DFT results

| compound | functional | remark | result |
|---|---|---|---|
| F-43m TiPtGe(110) on F-43m CdS(110) | r2SCAN+rVV10 | - | ideal work of separation (W$_{sep}$) 2.03 J/m2; shortest interatomic distance across the interface 2.48 Å; interface dipole barrier -0.200 eV |
| Ni(001) on Nb2O5(100) (B-type pentoxide structure) | r2SCAN+rVV10 | this method failed a lab check: a work of adhesion's change between two substrates | separation work 1.47 J/m2; work of adhesion W$_{ad}$ (at most 2γ_metal) 1.47 J/m2; contact angle 120 degrees |
| Nb$_{4}$O$_{5}$(100)/niobium carbide (100) interface | r2SCAN+rVV10 | - | ideal work of separation (W$_{sep}$) 3.07 J/m2; shortest interatomic distance across the interface 2.12 Å; contact potential difference (CPD) 0.671 eV |
| TaRu(110)/gold(111) interface | r2SCAN+rVV10 | - | ideal work of separation (W$_{sep}$) 3.38 J/m2; shortest interatomic distance across the interface 2.67 Å; contact potential difference (CPD) -0.463 eV |
| P63/mmc Ti2AlN(0001) on I-42d ZnSiAs2(110) | r2SCAN+rVV10 | this method failed a lab check: work of separation | ideal work of separation (W$_{sep}$) 3.28 J/m2 |
| Zr$_{2}$N$_{2}$S(0001)/yttrium orthovanadate (100) interface | r2SCAN+rVV10 | - | ideal work of separation (W$_{sep}$) 1.02 J/m2; shortest interatomic distance across the interface 2.15 Å; interface dipole barrier 0.201 eV |
| aluminum(100)/monoclinic molybdenum dioxide (010) interface, fit 4 | r2SCAN+rVV10 | - | ideal work of separation (W$_{sep}$) 2.43 J/m2; shortest interatomic distance across the interface 1.72 Å; contact potential difference (CPD) -1.71 eV |
| indium germanate (110)/sodium yttrium sulfide (0001) interface | r2SCAN+rVV10 | - | ideal work of separation (W$_{sep}$) 0.494 J/m2; shortest interatomic distance across the interface 2.21 Å; interface dipole barrier 1.87 eV |